{"formula": "TiSi2C2Sn", "sg": "P3m1", "case": "P = 4 GPa", "xc": "PBEsol", "N(E) within ~0.2 eV of EF [states/eV per atom]": 0.428, "highest spin moment of any atom [Bohr magnetons]": 0.184}
{"formula": "hafnium", "sg": "Fm-3m", "xc": "AM05", "N(E) within ~0.2 eV of EF [states/eV per atom]": 1.398, "average electron speed at the Fermi level [10⁵ m/s]": 4.880, "G_Hill [GPa]": 46.61, "Young's modulus (Voigt–Reuss–Hill average) [GPa]": 123.0, "elastic constant C11 [GPa]": 146.5, "elastic constant C12 [GPa]": 97.73, "measured": "Hf (P63/mmc): Young's modulus = 137.29 GPa (298 K); Hf (hcp, P63/mmc): shear modulus = 56 GPa (polycrystal, 298 K)"}
{"formula": "TiTaC", "sg": "P3m1", "xc": "WC", "N(E) within ~0.2 eV of EF [states/eV per atom]": 0.980, "average electron speed at the Fermi level [10⁵ m/s]": 2.647}
{"formula": "ZrMo3Si2Ge2", "sg": "Pmm2", "case": "P = 12 GPa", "xc": "PBEsol", "N(E) within ~0.2 eV of EF [states/eV per atom]": 0.484}
{"formula": "TaIrSi2", "sg": "Pmn2_1", "case": "+3% (001) biaxial strain", "xc": "r2SCAN", "N(E) within ~0.2 eV of EF [states/eV per atom]": 0.410}
{"formula": "C49-titanium disilicide", "case": "+0.75% (001) biaxial strain", "xc": "PBE", "remark": "doubtful: the average over energy may be far from the value at the Fermi level itself, and can even change the other way", "N(E) within ~0.2 eV of EF [states/eV per atom]": 0.266}
{"formula": "In5N2Sb3", "sg": "I-4m2", "xc": "revPBE+D3(BJ)", "N(E) within ~0.2 eV of EF [states/eV per atom]": 0.369}
{"formula": "ZrTi5", "sg": "P-6m2", "case": "P = 10 GPa", "xc": "WC", "N(E) within ~0.2 eV of EF [states/eV per atom]": 0.944}
{"formula": "CuCdInO3", "sg": "P3m1", "case": "P = 10 GPa", "xc": "r2SCAN", "N(E) within ~0.2 eV of EF [states/eV per atom]": 0.335}
{"formula": "Zr4SiGe3", "sg": "Pmm2", "xc": "r2SCAN", "N(E) within ~0.2 eV of EF [states/eV per atom]": 0.296}
{"formula": "BaWO3", "sg": "Pm-3m", "xc": "LDA", "N(E) within ~0.2 eV of EF [states/eV per atom]": 0.342, "G_Hill [GPa]": 112.8, "Young's modulus (Voigt–Reuss–Hill average) [GPa]": 290.5, "elastic constant C11 [GPa]": 441.1, "elastic constant C12 [GPa]": 121.5, "elastic constant C44 [GPa]": 89.09}
{"formula": "niobium nitride", "sg": "Fm-3m", "xc": "r2SCAN", "N(E) within ~0.2 eV of EF [states/eV per atom]": 0.475}
{"formula": "δ-AuSn", "xc": "WC", "N(E) within ~0.2 eV of EF [states/eV per atom]": 0.327, "average electron speed at the Fermi level [10⁵ m/s]": 11.50}
{"formula": "fcc titanium", "xc": "rev-vdW-DF2", "N(E) within ~0.2 eV of EF [states/eV per atom]": 1.693, "average electron speed at the Fermi level [10⁵ m/s]": 3.537, "G_Hill [GPa]": 34.55, "Young's modulus (Voigt–Reuss–Hill average) [GPa]": 94.10, "energy relative to hcp [meV atom⁻¹]": 55.25, "Voigt-Reuss-Hill Poisson ratio ν_VRH": 0.362, "measured": "Ti (P63/mmc): Young's modulus = 110 GPa (annealed), Poisson's ratio = 0.34 (>99% purity); Ti (α (hcp), P63/mmc): shear modulus = 44 GPa (293 K)"}
{"formula": "manganese selenide", "sg": "P6_3/mmc", "xc": "rSCAN", "remark": "not the ground state", "N(E) within ~0.2 eV of EF [states/eV per atom]": 0.488, "average electron speed at the Fermi level [10⁵ m/s]": 4.697, "degree of spin polarisation around EF [%]": 30.15, "highest spin moment of any atom [Bohr magnetons]": 4.102}
{"formula": "ZrS2", "sg": "Fm-3m", "xc": "WC", "remark": "doubtful", "N(E) within ~0.2 eV of EF [states/eV per atom]": 0.185}